First-principles data

## orthorhombic Ni$_2$CoMnB$_2$ in Fmm2, #42
PW91 results
magnetic moment: 0.47 μB per atom

## trigonal Ti$_2$HfN$_3$ in P$\bar{3}$m1, #164
r2SCAN+SOC results
remark: doubtful: it includes the strain energy of another functional's geometry
ΔE$_f$: -1.90 eV per atom

## orthorhombic ordered WS$_{1.5}$Te$_{0.5}$ in Pmn2$_1$, #31
PBE results
remark: doubtful: it includes the strain energy of another functional's geometry
ΔE$_f$: -0.60 eV per atom

## Ti2N2O in Cmc21, (010) surface, 6.0 Å film
LDA results
EA: 2.89 eV